Crystal, Symmetry, Case, Method, Remark, Result
tetragonal TaW2Mo5, #139, "neutral W monovacancy, supercell size: 32 atoms, reference: pure elements", r2SCAN+SOC, -, energy of formation 4.05 eV
La8PtPd5, I-4, -, HSE06, -, DOS within ~0.4 eV of E_F 0.793 states/eV per atom
BeCdHgS3, P3m1, -, PBEsol, without LO-TO splitting, ω_max(Γ) 599 1/cm
SnGe5Se3Te2S, Cm, -, PBEsol, -, average distance from Te to its 6 nearest neighbors 2.957 Å; average distance from S to its 6 nearest neighbors 2.810 Å
trigonal Ti3Cr3CN5, #156, "B substituting for N (site 1 of 5), 1-in-20 replacement", r²SCAN, not the ground state; doubtful, total magnetic moment per cell 32.22 Bohr magnetons
tetragonal Ba2ZrFeO6, #139, "neutral Ba monovacancy, 30-atom simulation cell", PBEsol, -, DOS within ~0.4 eV of E_F 0.233 states/eV per atom; spin polarization near the Fermi level -93.66 %; total magnetic moment per cell 8 Bohr magnetons; maximum site-projected spin moment 1.995 Bohr magnetons
tetragonal Pt12GaPbAl2, #139, -, MACE-MPA-0 (machine-learned potential), -, Voigt–Reuss–Hill shear modulus 57.24 GPa; VRH-averaged elastic modulus E 157.7 GPa; highest Γ-point phonon frequency of the simulation cell 230.5 1/cm; excess enthalpy over a mechanical mixture of P4/mmm Pt6PbAl and P4/mmm Pt6GaAl 12.74 meV per atom; ν_H 0.378; longitudinal sound speed in the polycrystalline material 4.074 km s⁻¹
tetragonal ZrIrGa5, #123, "Li substituting for Ga (12-fold site), 1-in-20 replacement", r²SCAN, doubtful, ΔE_sub -0.43 eV
rhombohedral Sr3In3Sn2GeH3, #146, -, r²SCAN, -, incompressibility 41 GPa
tetragonal MgTi2Mo, #123, -, PET-OMAD-S (machine-learned potential), -, Voigt–Reuss–Hill shear modulus 37.40 GPa; VRH-averaged elastic modulus E 98.22 GPa; elastic stiffness constant C11 172.2 GPa; elastic stiffness constant C12 80.07 GPa; elastic stiffness constant C13 62.20 GPa; elastic stiffness constant C33 89.76 GPa
α-V2O5, -, "Mg substituting for vanadium, 12.5% Mg doping", r²SCAN, doubtful: the cell's symmetry or starting geometry may have kept it from a lower structure, total magnetic moment per cell 3 Bohr magnetons; maximum site-projected spin moment 1.767 Bohr magnetons
tetragonal HfPdCu, #107, "(110) slab, thickness t = 14.3 Å", BEEF-vdW, -, work function 4.50 eV
cubic LiNbIrAl, #216, -, MACE-MPA-0+D3(BJ) (machine-learned potential), -, incompressibility 194 GPa
tetragonal FeCo2PtNi4, #99, "neutral Pt antisite on the Ni site (next to 4 Co, 4 Ni and 4 Pt), 32-atom simulation cell", PBEsol, -, average displacement of first-nearest-neighbor atoms away from the defect site 0.042 Å; largest atomic shift in the host crystal 0.068 Å
tetragonal Li2VGeO5, #129, -, HISS, doubtful, calculated widest band gap in the vicinity of the Fermi level 4.954 eV
orthorhombic HfTiNbSi6, #44, "(110) slab, thickness t = 9.1 Å", LDA, -, work function 4.15 eV